{"formula": "Zr2Ir", "sg": "I4/mcm", "case": "r2SCAN structure", "xc": "r2SCAN meta-GGA", "remark": "the lattice has imaginary phonons at 295 K in one or more functionals", "ρ₀λ product along a (constant mean free path approximation) [×10⁻¹⁶ Ω m²]": 14.7, "c-axis ρ₀λ figure of merit in the constant-mean-free-path approximation [×10⁻¹⁶ Ω m²]": 13.4, "constant-mean-free-path ρλ (harmonic mean over the three principal axes) [×10⁻¹⁶ Ω m²]": 14.2}
{"formula": "Ca₂Ag₇ intermetallic", "sg": "Cmcm", "case": "r2SCAN cell and atomic positions, with c > a > b", "xc": "r²SCAN + spin-orbit coupling", "ρ₀λ product along a (constant mean free path approximation) [×10⁻¹⁶ Ω m²]": 17.3, "b-axis ρ₀λ figure of merit in the constant-mean-free-path approximation [×10⁻¹⁶ Ω m²]": 18.3, "c-axis ρ₀λ figure of merit in the constant-mean-free-path approximation [×10⁻¹⁶ Ω m²]": 15.1, "constant-mean-free-path ρλ (harmonic mean over the three principal axes) [×10⁻¹⁶ Ω m²]": 16.8}
{"formula": "Pd₂Ga intermetallic", "sg": "Pnma", "case": "r2SCAN cell and atomic positions, with c > a > b", "xc": "r2SCAN meta-GGA", "ρ₀λ product along a (constant mean free path approximation) [×10⁻¹⁶ Ω m²]": 20.8, "b-axis ρ₀λ figure of merit in the constant-mean-free-path approximation [×10⁻¹⁶ Ω m²]": 11.2, "c-axis ρ₀λ figure of merit in the constant-mean-free-path approximation [×10⁻¹⁶ Ω m²]": 10.6, "constant-mean-free-path ρλ (harmonic mean over the three principal axes) [×10⁻¹⁶ Ω m²]": 12.9}
{"formula": "platinum cadmium arsenide (Pt₅CdAs)", "sg": "P4/mmm", "case": "cell and coordinates from the r²SCAN meta-GGA", "xc": "r2SCAN meta-GGA", "ρ₀λ product along a (constant mean free path approximation) [×10⁻¹⁶ Ω m²]": 15.4, "c-axis ρ₀λ figure of merit in the constant-mean-free-path approximation [×10⁻¹⁶ Ω m²]": 15.4, "constant-mean-free-path ρλ (harmonic mean over the three principal axes) [×10⁻¹⁶ Ω m²]": 15.4}
{"formula": "Ti2AlN", "sg": "P63/mmc", "xc": "r²SCAN + spin-orbit coupling", "remark": "not checked against measurements", "ρ₀λ product along a (constant mean free path approximation) [×10⁻¹⁶ Ω m²]": 13.6, "c-axis ρ₀λ figure of merit in the constant-mean-free-path approximation [×10⁻¹⁶ Ω m²]": 14.4, "ρλ averaged over directions at constant λ [×10⁻¹⁶ Ω m²]": 13.8}
{"formula": "filled Re3B-type V₃PN", "case": "crystal structure from r2SCAN, cell edges a, c, b in order of increasing length", "xc": "GGA-PBEsol", "ρ₀λ product along a (constant mean free path approximation) [×10⁻¹⁶ Ω m²]": 9.19, "b-axis ρ₀λ figure of merit in the constant-mean-free-path approximation [×10⁻¹⁶ Ω m²]": 16.9, "c-axis ρ₀λ figure of merit in the constant-mean-free-path approximation [×10⁻¹⁶ Ω m²]": 8.51, "constant-mean-free-path ρλ (harmonic mean over the three principal axes) [×10⁻¹⁶ Ω m²]": 10.5}
{"formula": "LaPdSn intermetallic", "sg": "Pnma", "case": "r2SCAN cell and atomic positions, with c > a > b", "xc": "r²SCAN + spin-orbit coupling", "ρ₀λ product along a (constant mean free path approximation) [×10⁻¹⁶ Ω m²]": 25.6, "b-axis ρ₀λ figure of merit in the constant-mean-free-path approximation [×10⁻¹⁶ Ω m²]": 15.1, "c-axis ρ₀λ figure of merit in the constant-mean-free-path approximation [×10⁻¹⁶ Ω m²]": 27.0, "constant-mean-free-path ρλ (harmonic mean over the three principal axes) [×10⁻¹⁶ Ω m²]": 21.0}
{"formula": "testibiopalladite (PdSbTe)", "case": "cell and coordinates from the r²SCAN meta-GGA", "xc": "HSE06 hybrid DFT", "ρ₀λ product (constant mean free path approximation) [×10⁻¹⁶ Ω m²]": 20.6}
{"formula": "indium sulfide (In₃S₄)", "sg": "Fd-3m", "case": "cell and coordinates from the r²SCAN meta-GGA", "xc": "LAK", "ρ₀λ product (constant mean free path approximation) [×10⁻¹⁶ Ω m²]": 23.8}
{"formula": "alpha-Zr", "case": "cell and coordinates from the r²SCAN meta-GGA", "xc": "r²SCAN + spin-orbit coupling", "ρ₀λ product along a (constant mean free path approximation) [×10⁻¹⁶ Ω m²]": 16.5, "c-axis ρ₀λ figure of merit in the constant-mean-free-path approximation [×10⁻¹⁶ Ω m²]": 11.7, "constant-mean-free-path ρλ (harmonic mean over the three principal axes) [×10⁻¹⁶ Ω m²]": 14.5}
{"formula": "Ni2P", "sg": "P-62m", "case": "r2SCAN structure", "xc": "r2SCAN meta-GGA", "ρ₀λ product along a (constant mean free path approximation) [×10⁻¹⁶ Ω m²]": 11.8, "c-axis ρ₀λ figure of merit in the constant-mean-free-path approximation [×10⁻¹⁶ Ω m²]": 12.8, "constant-mean-free-path ρλ (harmonic mean over the three principal axes) [×10⁻¹⁶ Ω m²]": 12.1}
{"formula": "Hf₂SnC MAX phase", "sg": "P6₃/mmc", "case": "cell and coordinates from the r²SCAN meta-GGA", "xc": "r²SCAN + spin-orbit coupling", "ρ₀λ product along a (constant mean free path approximation) [×10⁻¹⁶ Ω m²]": 11.9, "c-axis ρ₀λ figure of merit in the constant-mean-free-path approximation [×10⁻¹⁶ Ω m²]": 24.2, "constant-mean-free-path ρλ (harmonic mean over the three principal axes) [×10⁻¹⁶ Ω m²]": 14.3}